| crystal | space group | method | remark | K/μ | v_l [km/s] | transverse acoustic velocity [km/s] | mean acoustic wave velocity [km/s] | Debye temperature [K] | minimum phonon thermal conductivity [W m-1 K-1] |
|---|---|---|---|---|---|---|---|---|---|
| IrPt3Ge4 | Pm | DFT (r2SCAN) | metallic, and in good metals electrons carry most of the heat | 2.45 | 4.40 | 2.26 | 2.53 | 298 | 0.78 |